DFT results

At the GGA-PBEsol level, Sn [P63/mmc] shows a bulk modulus of 42 GPa. In the lab, Sn (I41/amd) shows a bulk modulus of 52.9 GPa.

According to PET-OMat-S (machine-learned potential), Hf3TiFe8 [R3m] has a lowest zone-centre optic mode frequency (negative when imaginary) of 77.96 1/cm.

According to HSE, RbBrCl₂ [#166] has a cell parameter a of 6.177 angstrom, a cell length c of 11.70 angstrom, a density of 3.045 g/cc, a mean NN distance of 2.653 angstrom, a min. Br–1NN distance of 2.381 angstrom and a largest Br–ligand distance in the first coordination shell of 2.381 angstrom.

According to r²SCAN, CrRu₃ [#221] (at the lattice parameters of CrCo₃) has a density of states within about 0.2 eV of the Fermi energy of 0.787 states/eV per atom, an average Fermi velocity of 5.889 10⁵ m/s, a VRH shear modulus G of 349.7 GPa, a Young's modulus E in the Hill approximation of 928.1 GPa, a c11 of 1157 GPa and a c12 of 763.1 GPa.